DFT results

* HfO2(210) [Pca21]/WC(11-20) [P-6m2]: r²SCAN+rVV10 (remark: an idealized interface; this method failed its lab check) frozen-ion inverse interfacial capacitance 1.8 m²/F, clamped-ion equivalent oxide thickness change ΔEOT 0.6 Å
* Cu(100) [Fm-3m]/FeS2(100) [Pa-3]: r²SCAN+rVV10 (remark: this method failed a lab check: work of separation) interface separation energy 1.76 J/m2
* Mo(110) [Im-3m]/LiPd(10-11) [P-6m2]: r²SCAN+rVV10 interface separation energy 3.19 J/m2, shortest nearest-neighbor distance across the interface 2.60 Å, contact potential difference 0.90 eV
* F-43m ScNiBi(110) on Fd-3m C(110): r²SCAN+rVV10 with HSE06 band edges VBM of ScNiBi relative to C 1.13 eV, CBM of ScNiBi relative to C -3.97 eV
* TeO2(101) [P41212] with a BaSe(100) [Fm-3m] overlayer: r²SCAN+rVV10 with HSE06 band edges VBM of BaSe relative to TeO2 1.76 eV, CBM of BaSe relative to TeO2 0.30 eV
* I4/m Nb5Te4(110) on Fm-3m LaN(100): r²SCAN+rVV10 with HSE06 band edges (remark: this method failed a lab check: a barrier's change between two metals on one substrate) Schottky barrier to the conduction band -0.57 eV, Schottky barrier to the valence band 1.21 eV
* Mo2N contact on AlGaAs2(001): r²SCAN with HSE06 band edges (remark: this method failed its lab check) Schottky barrier to the conduction band 0.84 eV, Schottky barrier to the valence band 0.90 eV
* In(101) [I4/mmm]/Ag2BaS2(0001) [P-3m1]: r²SCAN+rVV10 shortest nearest-neighbor distance across the interface 2.81 Å, interfacial dipole shift -0.12 eV
* MoSi2(101) [I4/mmm]/Ba2ZnO3(001) [C2/c] contact: r²SCAN+rVV10 with HSE06 band edges (remark: this method failed a lab check: a barrier's change between two metals on one substrate) Schottky barrier to the conduction band 1.59 eV, Schottky barrier to the valence band 2.88 eV
* CrB4(001) [Pnnm]/CdSe(110) [F-43m]: r²SCAN+rVV10 (remark: this method failed a lab check: work of separation) interface separation energy 1.35 J/m2
* I4/mcm Ta2Ni(101) on Pm-3m CsPbF3(100): r²SCAN+rVV10 shortest nearest-neighbor distance across the interface 1.96 Å, interfacial dipole shift -0.68 eV
* LaP(100) [Fm-3m] with a Ba3In2O6(001) [I4/mmm] overlayer: r²SCAN+rVV10 with HSE06 band edges VBM of Ba3In2O6 relative to LaP -2.05 eV, CBM of Ba3In2O6 relative to LaP -0.01 eV